Calculated properties

- RuSe2 [C2/m], +2.4% shear strain between [001] and [010]: rVV10 (remark: without LO-TO splitting) highest Γ-point phonon frequency 298 cm⁻¹
- CaAsO₂Cl [P2₁/m]: r²SCAN (remark: without LO-TO splitting) highest Γ-point phonon frequency 717 cm⁻¹
- BaCaAg2Zn2 [P-3m1]: r²SCAN (remark: without LO-TO splitting) highest Γ-point phonon frequency 177 cm⁻¹
- In₂AuAgZr₈ [C2/m], +3% equibiaxial strain in (001), other strain components zero: r²SCAN (remark: without LO-TO splitting) highest Γ-point phonon frequency 196 cm⁻¹
- Be₂MgS₃ [Cc]: GGA-PBEsol (remark: without LO-TO splitting) highest Γ-point phonon frequency 564 cm⁻¹
- LaIBr₂ [Cmc2₁], +2% strain along [100], no Poisson relaxation: CHGNet 0.3.0+D3(BJ) (machine-learned potential) (remark: doubtful: it relaxed to a cell whose proportions differ from the given one's by over 8%; without LO-TO splitting) highest Γ-point phonon frequency 117 cm⁻¹
- AgSrSi₃ [I4mm]: r²SCAN (remark: without LO-TO splitting) highest Γ-point phonon frequency 356 cm⁻¹
- ordered Hg₀.₇₅Mg₀.₂₅Se [R3m]: PET-OMat-S (machine-learned potential) (remark: without LO-TO splitting) highest Γ-point phonon frequency 269 cm⁻¹
- HfRb₂Br₄I₂ [C2/m], uniaxial strain ∥ [010]: +1.2%: r²SCAN (remark: without LO-TO splitting) highest Γ-point phonon frequency 195 cm⁻¹
- Ru₂Al₃ [P-3m1]: GGA-PBEsol (remark: without LO-TO splitting) highest Γ-point phonon frequency 372 cm⁻¹
- Ag2Al5 [C2/m]: HSE (remark: without LO-TO splitting) highest Γ-point phonon frequency 280 cm⁻¹
- BiOF [R-3m]: MACE-MPA-0+D3(BJ) (machine-learned potential) (remark: without LO-TO splitting) highest Γ-point phonon frequency 399 cm⁻¹
- LuNaCs₂I₆ [Fm-3m]: PET-MAD-S 1.6+D3(BJ) (machine-learned potential) (remark: without LO-TO splitting) highest Γ-point phonon frequency 160 cm⁻¹
- Ru₃W [Pmm2]: MACE-MPA-0 (machine-learned potential) (remark: without LO-TO splitting) highest Γ-point phonon frequency 174 cm⁻¹
- HfSeTe [P3m1], pressurized to 1.5 GPa: rVV10 (remark: without LO-TO splitting) highest Γ-point phonon frequency 197 cm⁻¹
- ordered In₀.₅Al₀.₅As₀.₅Sb₀.₅ [Pmm2]: PET-MAD-S 1.6 (machine-learned potential) (remark: without LO-TO splitting) highest Γ-point phonon frequency 346 cm⁻¹
- α-IrV [Cmmm], uniaxial strain ∥ [010]: +2.4%: r²SCAN (remark: without LO-TO splitting) highest Γ-point phonon frequency 348 cm⁻¹
- AgCu₃ [I4/mmm]: EAM (force field) (remark: without LO-TO splitting) highest Γ-point phonon frequency 228 cm⁻¹
- Y2GaAl [P4/mmm]: GGA-PBEsol (remark: without LO-TO splitting) highest Γ-point phonon frequency 233 cm⁻¹
- MgCd2ZnSe4 [R3m]: HSE (remark: without LO-TO splitting) highest Γ-point phonon frequency 304 cm⁻¹
- Ba2SeTe [R-3m]: PET-OMAD-S (machine-learned potential) (remark: without LO-TO splitting) highest Γ-point phonon frequency 120 cm⁻¹
- LuBiV2O8 [I-4]: GGA-PBEsol (remark: without LO-TO splitting) highest Γ-point phonon frequency 817 cm⁻¹
- In₃AgAs₂Te₂ [P-4m2]: PET-OMat-S (machine-learned potential) (remark: without LO-TO splitting) highest Γ-point phonon frequency 199 cm⁻¹
- HfSi₃CGe₃ [Pmm2]: MACE-MPA-0 (machine-learned potential) (remark: without LO-TO splitting) highest Γ-point phonon frequency 575 cm⁻¹